Simulation summary

## PtHfS2Se2 (P-3m1, trigonal), Br substitutional on Se, 1 in 8
MS0 results
remark: doubtful: it includes the strain energy of another functional's geometry
substitutional energy: 1.11 eV

## Y6Ni3PtAg6 (P-6)
r2SCAN results
heat of formation: -0.46 eV atom⁻¹